Computed values

HfThF8 (I-4m2, tetragonal) by CAM-B3LYP+SOC -> theoretical band gap 12.52 eV
RbGeSbBr6 (P312, trigonal), [0001] axis strained uniaxially by +1% by r2SCAN -> theoretical band gap 2.96 eV
ordered K1.5Na0.5N2I (Cm, monoclinic) by HSEsol -> theoretical band gap 0.00 eV
Ag2ZnSiS4 (Pmn21), +1% biaxial strain in the (001) plane by HSE06 -> theoretical band gap 2.56 eV [expt.: unstrained Ag2ZnSiS4 (monoclinic, Pc): band gap 3.28 eV (direct)]
TaRe3 (P2/m) by HSE06 -> theoretical band gap 0.00 eV
ordered MoS0.5Se0.5Te (R3m, rhombohedral) by TASK -> theoretical band gap 0.51 eV
LuMgNO (P4/mmm), +1% biaxial strain in the (110) plane by r²SCAN50 -> theoretical band gap 5.03 eV
Zr2WSi6 (C222) by LDA -> theoretical band gap 0.00 eV
SiGe (P-6m2), at 1.5 GPa by mTASK -> theoretical band gap 1.08 eV [expt.: Si0.5Ge0.5 (alloy, amorphous): optical gap 1.45 eV (film, hydrogenated a-Si,Ge:H, about 50 at.% Ge, glow discharge, Tauc plot)]
Al2PSb (R3m) by MS-PBEl -> theoretical band gap 0.88 eV
HfTi4Mn (C2/m, monoclinic), (001) plane strained biaxially by -1.2% by PBEsol -> theoretical band gap 0.00 eV
TaW2Ru (F-43m, cubic) by LDA -> theoretical band gap 0.00 eV
Ga2AlSb3 (C222, orthorhombic) by HSE06 -> theoretical band gap 1.03 eV
LaSiAl (P63/mmc), on the lattice of LaGaAl by rVV10 -> theoretical band gap 0.00 eV
TaWMo4 (Cmmm, orthorhombic), (010) plane strained biaxially by -3% by HSE06 -> theoretical band gap 0.00 eV
ordered CaSe0.8Te0.2 (Immm, orthorhombic) by GW (G0W0 from HSE06) -> theoretical band gap 3.37 eV
ordered Sn0.5Ge0.5Se2 (C2/m, monoclinic) by N12-SX -> theoretical band gap 0.82 eV
rhombohedral trinickel carbide, (0001) plane strained biaxially by +1.2% by PBEsol -> theoretical band gap 0.00 eV
Ba2LaZrO6 (C2/m, monoclinic) by v2-sregTM -> theoretical band gap 0.00 eV
Mg5Y (Cmmm, orthorhombic) by HSE12s -> theoretical band gap 0.00 eV
CsRbNiO2 (Cmcm, orthorhombic) by r²SCAN50 -> theoretical band gap 7.47 eV
SrCuZn2In (Imm2, orthorhombic) by HSEsol -> theoretical band gap 0.00 eV
Sr4AsP11 (P1), on the lattice of Ba4AsP11 by PBEsol -> theoretical band gap 1.14 eV
YRu2GeSi (I4mm, tetragonal), (001) plane strained biaxially by +1% by rMS-RPBEl -> theoretical band gap 0.00 eV